{"compound": "bare molybdenum(110)", "system": "reaction Ru(tmm)(CO)3 → C7H5O3Ru* + H* (by C-H scission; Ru(tmm)(CO)3 = tricarbonyl(trimethylenemethane)ruthenium) at a full inhibitor layer of aniline (bound by aniline → C6H6N* + ½ H2; 2.6 per nm²), surface cell area 1.54 nm²", "method": "r2SCAN+rVV10", "remark": "the inhibitors move aside, over an unknown barrier", "reacting C···H separation at the transition state [angstrom]": 1.69, "reacting H···Mo separation at the transition state [angstrom]": 2.10, "reacting C···Mo separation at the transition state [angstrom]": 2.17}
{"compound": "bare ruthenium(0001)", "system": "reaction HfCp(NMe2)3 → C11H22HfN3* + H* (by C-H scission; HfCp(NMe2)3 = (cyclopentadienyl)tris(dimethylamido)hafnium) at a full inhibitor layer of thiophene (bound by thiophene → C4H4S*; 2.5 per nm²), less one molecule per cell,, surface cell area 1.57 nm²", "method": "r2SCAN+rVV10", "reacting C···H separation at the transition state [angstrom]": 1.54, "reacting H···Ru separation at the transition state [angstrom]": 2.06, "reacting C···Ru separation at the transition state [angstrom]": 3.33}
{"compound": "bare tungsten(110)", "system": "reaction Hf(NEtMe)4 → C12H31HfN4* + H* (by C-H scission; Hf(NEtMe)4 = tetrakis(ethylmethylamido)hafnium) at a full inhibitor layer of acetic acid (bound by AcOH → C2H3O2* + ½ H2; 7.4 per nm²), less one molecule per cell,, surface cell area 1.48 nm²", "method": "r2SCAN+rVV10", "remark": "an unconfirmed saddle", "reacting C···H separation at the transition state [angstrom]": 1.67, "reacting H···W separation at the transition state [angstrom]": 1.78, "reacting C···W separation at the transition state [angstrom]": 2.45}
{"compound": "bare copper(111)", "system": "reaction HfCp(NMe2)3 → C11H22HfN3* + H* (by C-H scission; HfCp(NMe2)3 = (cyclopentadienyl)tris(dimethylamido)hafnium) at a full inhibitor layer of CF3COOH (bound by CF3COOH → C2O2F3* + ½ H2; 6.1 per nm²), surface cell area 1.48 nm²", "method": "r2SCAN+rVV10", "remark": "a surface atom is drawn up, over an unknown barrier; an unconfirmed saddle; the inhibitors move aside, over an unknown barrier", "reacting C···H separation at the transition state [angstrom]": 1.97, "reacting H···Cu separation at the transition state [angstrom]": 1.45, "reacting C···Cu separation at the transition state [angstrom]": 2.11}
{"compound": "bare cobalt(0001)", "system": "reaction CoCp2 → C10H9Co* + H* (by C-H scission; CoCp2 = bis(cyclopentadienyl)cobalt) at a full inhibitor layer of (dimethylamino)trimethylsilane (bound by SiMe3(NMe2) → SiC5H14N* + ½ H2; 2.0 per nm²), surface cell area 1.47 nm²", "method": "r2SCAN+rVV10", "remark": "the inhibitors move aside, over an unknown barrier", "reacting C···H separation at the transition state [angstrom]": 1.46, "reacting H···Co separation at the transition state [angstrom]": 1.58, "reacting C···Co separation at the transition state [angstrom]": 1.94}